DFT results

| Formula | Symmetry | System | Theory | Atomic volume [Å³ per atom] |
|---|---|---|---|---|
| Al2TeS4 | C2/m, No. 12 | - | rev-vdW-DF2 | 23.1 |
| C5RuSe5 | C2/c, No. 15 | at 8 GPa | rVV10 | 18.4 |
| ZrSnS2Te2 | P-3m1, No. 164 | - | rev-vdW-DF2 | 26.0 |
| NaBiS2 (sodium bismuth sulfide) | I41/amd, No. 141 | - | MACE-MPA-0 (machine-learned potential) | 24.0 |